| crystal | space group | system | theory | remark | E_f [eV per atom] |
|---|---|---|---|---|---|
| MnCo2Ni5 | Fmm2 | - | DFT-r2SCAN | - | -0.08 |
| BaAg2SiS2Te2 | C2 | - | DFT-r2SCAN | - | -0.84 |
| NbRhPtCu | I-4m2 | - | DFT-PBEsol | - | -0.51 |
| intermetallic Zr₅Zn | P4/mmm | - | DFT (LDA) | - | -0.09 |
| V₂Se (vanadium selenide) | P4/nmm | freestanding sheet, 1 layer | HSE06+D3(BJ) | doubtful: it includes the strain energy of another functional's geometry | -0.39 |
| intermetallic Sc₄Cu₃Ag₃ | Amm2 | - | r2SCAN+SOC | doubtful: it includes the strain energy of another functional's geometry | -0.24 |
| intermetallic NiSn₄ | Ccce | - | DFT-r2SCAN | - | -0.01 |
| Rb₂NiCl₅ (rubidium nickel chloride) | I4mm | - | DFT (LDA) | doubtful: it includes the strain energy of another functional's geometry | -1.51 |